We ran a collision-limit estimate on r2SCAN-D4//PBE0-D3(BJ) on the gas-phase reaction Ru(CO)4(SMe2) → Ru(CO)4 + Me2S (remark: not checked against measurements) and found that its upper-limit estimate of log10(k∞ / s⁻¹) at T = 200 °C is 6.4, its upper-limit estimate of log10(k∞ / s⁻¹) at T = 300 °C is 8.6 and its upper-limit estimate of log10(k∞ / s⁻¹) at T = 400 °C is 10.1.